cubic yttrium oxide (Ia$\bar{3}$, cubic), $\mathrm{F_{O}}$-$\mathrm{Ca_{Y}}$ complex, charge -1, spin 1/2, on the Y site with 6 O at a mean 2.28 Å, about C1 symmetry, nucleus: Y with 6 O at 2.27 to 2.34 Å, 3.83 Å from the atom with the most spin by DD-PBE0 on HSE06 geometries (remark: hardly checked against measurements for such a metal; the orbital term is left out, and may be large; the isotropic part lacks core polarization) => isotropic ⁸⁹Y hyperfine coupling a -25.4 MHz, axial ⁸⁹Y hyperfine coupling b (A∥ = a + 2b) -1.41 MHz